When Cd substituting for Au in Y2Au in Pnma (1 in 8) is calculated with r²SCAN, the density of states within about 0.4 eV of the Fermi energy is 0.770 states/eV per atom.
We ran PBEsol+D3(BJ) on AlB3P2As2 in P3m1 and found that its density of states within about 0.4 eV of the Fermi energy is 0.153 states/eV per atom.
When the Ni_Sn defect in CoSn2 in I4/mcm (Ni doping level: 25%) is calculated with HSE03, the density of states within about 0.4 eV of the Fermi energy is 0.386 states/eV per atom.
When Ru substituting for Ni in L12 Ni3Fe in Pm-3m (1 in 24) is calculated with WC, the density of states within about 0.4 eV of the Fermi energy is 0.936 states/eV per atom, the electron spin polarization in an energy window around EF is -46.00 %, the total magnetization of the cell is 36.9 μ_B and the largest local spin magnetic moment μ_spin is 2.828 μ_B.
When Mn3CuO4 in Fmmm is calculated with WC, the density of states within about 0.4 eV of the Fermi energy is 0.422 states/eV per atom, the electron spin polarization in an energy window around EF is -22.42 % and the largest local spin magnetic moment μ_spin is 3.372 μ_B.
We ran GGA-PBEsol on La5ScAs2S in Cm and found that its density of states within about 0.4 eV of the Fermi energy is 1.068 states/eV per atom, its Hill-averaged shear modulus GH is 22.22 GPa, its Young's modulus E in the Hill approximation is 57.82 GPa, its highest phonon frequency at q = 0 for the cell used in the calculation is 284.4 cm⁻¹, its energy relative to the composition-weighted average of Sc6As2S and La6As2S in their C2/m forms is 43.88 meV atom⁻¹ and its Poisson's ratio νH in the Hill approximation is 0.301.
When Sc2Ti3Mn3P4 in Pmm2 is calculated with GGA-PBEsol, the density of states within about 0.4 eV of the Fermi energy is 0.620 states/eV per atom, the electron spin polarization in an energy window around EF is 9.32 % and the largest local spin magnetic moment μ_spin is 2.989 μ_B.
When Ti substituting for Mn in MnFe7 in P4/mmm (1 in 4) is calculated with GGA-PBEsol (remark: doubtful), the density of states within about 0.4 eV of the Fermi energy is 0.991 states/eV per atom, the electron spin polarization in an energy window around EF is 38.24 %, the total magnetization of the cell is 60.08 μ_B and the largest local spin magnetic moment μ_spin is 2.319 μ_B.
We ran DFT-LDA on ZrTaCo3Ni in R3m (remark: doubtful: the average over energy may be far from the value at the Fermi level itself, and can even change the other way) and found that its density of states within about 0.4 eV of the Fermi energy is 1.288 states/eV per atom.
When ZrO in C2/m is calculated with GGA-PBEsol (remark: doubtful: the average over energy may be far from the value at the Fermi level itself, and can even change the other way), the density of states within about 0.4 eV of the Fermi energy is 0.390 states/eV per atom.
When Sc3Ir2CoSn3 in P-62m is calculated with DFT-LDA, the density of states within about 0.4 eV of the Fermi energy is 0.614 states/eV per atom, the electron spin polarization in an energy window around EF is -3.99 % and the largest local spin magnetic moment μ_spin is 0.175 μ_B.
When the S_As defect in Al2PAs in P-6m2 (on 1 of 9 sublattice sites) is calculated with rev-vdW-DF2 (remark: doubtful), the density of states within about 0.4 eV of the Fermi energy is 0.136 states/eV per atom.
We ran r²SCAN on YHfZn6 in P-6m2 and found that its density of states within about 0.4 eV of the Fermi energy is 0.396 states/eV per atom.
We ran GAM on Br substituting for Se (next to 2 Cu and 2 Rh) in Cu2RhSe4 in P2/m (1 in 16) and found that its density of states within about 0.4 eV of the Fermi energy is 0.512 states/eV per atom.
When the V_Ge^{0} defect in La6SnGe in P4/mmm (calculated in a cell of 32 atoms) is calculated with optB88-vdW, the density of states within about 0.4 eV of the Fermi energy is 1.245 states/eV per atom.
We ran r²SCAN on FeGa4Al in I4/mcm and found that its density of states within about 0.4 eV of the Fermi energy is 0.395 states/eV per atom, its electron spin polarization in an energy window around EF is -34.76 % and its largest local spin magnetic moment μ_spin is 1.588 μ_B.